Computed values

## Lu-doped wurtzite GaN with Lu on 16.7% of cation sites, (0001) thin film, +1% epitaxial strain, one Ga₄₀Lu₈N₄₈ SQS supercell, lowest unconstrained path found for ferroelectric switching of 48 f.u.
LDA results
remark: not checked against measurements
ferroelectric switching barrier: 95.6 meV per formula unit

## gallium mononitride, Fe in an interstitial position, charge +3, spin 5/2, about C3v symmetry, nucleus: Ga with 4 N at 1.93 to 1.99 Å, 3.87 Å from the atom with the most spin, mean of 3 alike
DD-PBE0 on HSE06 geometries results
remark: the isotropic part lacks core polarization
Fermi contact term for ⁶⁹Ga: -2.39 MHz
anisotropic part (A∥ − a_iso)/2 of the ⁶⁹Ga hyperfine interaction: 0.34 MHz

## an isolated pair of neutral Be and Ti atoms, lowest electronic state found, positive if the Ti end is positive
scalar-relativistic r2SCAN results
dipole moment at R = 2.2 Å: 1.57 D

## monoclinic P21/c HfO₂ with 3.12% cation-site Mg doping and 1.56% of O sites vacant for charge compensation, epitaxial constraint: polar phase (001), biaxial strain -1%, orientation of lowest energy for this phase, 1 SQS, Hf₃₁MgO₆₃
HSE06 on r2SCAN+rVV10 geometries results
remark: not checked against measurements
computed energy gap (counting any defect levels): 5.65 eV

## a-GaZnO (Ga:Zn = 2:1), O atom (bonded to 2 Ga and 1 Zn at 1.80 to 1.93 Å), sample 2, generated by quenching, no defect introduced
LAK on r2SCAN geometries results
remark: such values missed their lab check; a learned potential made the glass
¹⁷O quadrupolar coupling constant C_Q: 5.16 MHz

## cubic aluminium (#225), H-S pair, with H interstitial and S substituting off-center for Al,, cell with 108 lattice sites, solute–solute distance 4.40 Å, 1 bridging host atom, H 4-fold and S 4-fold coordinated to Al
PBEsol on rescaled r2SCAN geometries results
remark: not checked against measurements; takes r2SCAN's k-mesh correction, which is too large for this functional; may include binding to the vacancy beside S
E_bind (> 0 attractive, < 0 repulsive): 0.015 eV

## CoSi2 (Fm-3m), free-standing 1.64 nm diameter [100] nanowire, 90 atoms per repeat, as Co30Si60, 300 K, current along the wire
r²SCAN results
remark: not checked against measurements; partly reconstructed from the ideal cut; the k-mesh may miscount a channel
ballistic conductance G_b: 6.14 G₀
Sharvin conductance per unit cross section G_Sh/A: 0.225 ×10¹⁵ S/m²
ballistic conductance per unit area normalised by its bulk value: 0.284
σ/σ_bulk (same constant τ): 0.0834

## the reaction AlH2Cl* → AlHCl* + H* on Al/Ni-terminated NiAl(110)
harmonic transition-state theory on r2SCAN+rVV10//rev-vdW-DF2 results
remark: the same calculation in rev-vdW-DF2 missed its lab check on barriers
log10 of the reverse rate constant in s⁻¹ at 300 °C, per site at unit coverages: 9.7
log₁₀ of the surface reaction probability per collision from the gas phase at 300 °C: 0.0